Simulation summary

| Crystal | Case | Functional | Hirshfeld charge on the Pt in the first product [e] | C-H distance (new bond in the second product) [Å] | C-H Mayer bond order (new bond in the second product) | Hirshfeld charge on the C in the second product [e] |
|---|---|---|---|---|---|---|
| gas-phase reaction Pt(acac)2 + CH3 → Pt(CH3C(O)CHC(CH2)O)(acac) + CH4 | acac: acetylacetonate | ωB97X-D3(BJ) | 0.34 | 1.10 | 1.00 | -0.17 |